Simulation summary

- LaNiIn (P-62m, no. 189), (11-21) face, outermost layer half a plane of NiIn, subsurface 2 Ni: r2SCAN electron work function 3.47 eV
- Au3Sn2Sb2 (C2/m), (001) surface, ending in Sb over Au: r²SCAN+rVV10 electron work function 4.66 eV
- Sm9Ga4 (I4/m), (110) surface, ending in half a plane of Ga over Sm and Sm: r2SCAN electron work function 3.06 eV
- L12 TiIr3, (110) face, outermost layer half a plane of Ir, subsurface TiIr: r2SCAN electron work function 4.56 eV
- FeNiP6 (C2/m, no. 12), (001) face, outermost layer half a plane of P, subsurface 2 P: r2SCAN electron work function 5.03 eV
- ZrCu2Zn (Fm-3m), (100) surface, ending in ZrZn over 2 Cu: r2SCAN electron work function 3.81 eV
- BaLaPt2Zn2 (P-3m1, no. 164), (0001) face, outermost layer Zn, subsurface Pt: r2SCAN electron work function 4.34 eV
- YTiRuSi2 (I-4m2), (001) surface, ending in half a plane of Y over Si: r2SCAN electron work function 2.61 eV
- CoRh4Ga3 (Pmmm, no. 47), (001) face, outermost layer Rh, subsurface Ga: r2SCAN electron work function 4.77 eV
- HfSn (P2_13, no. 198), (111) face, outermost layer half a plane of Sn, subsurface 3 Hf: r2SCAN electron work function 3.97 eV
- SrHgSn (P6_3mc, no. 186), (10-10) face, outermost layer HgSn, subsurface HgSn: r2SCAN electron work function 4.64 eV
- Co5Al3 (Cmmm, no. 65), (110) face, outermost layer half a plane of CoAl, subsurface CoAl and 2 Co: r2SCAN electron work function 4.51 eV
- Ti3Pt4Bi2Sb2 (I-42m, no. 121), (110) face, outermost layer TiPt2Sb2, subsurface Pt: r2SCAN electron work function 4.43 eV
- BaPtAuAl5 (Imm2, no. 44), (011) face, outermost layer Al, subsurface Pt: r2SCAN electron work function 4.39 eV
- Zr2Ru3Sb2 (R3m, no. 160), (01-15) face, outermost layer Zr, subsurface Ru and Sb: r2SCAN electron work function 3.40 eV
- Ti8ON4 (P-4m2, no. 115), (101) face, outermost layer half a plane of Ti, subsurface Ti2ON: r2SCAN electron work function 3.01 eV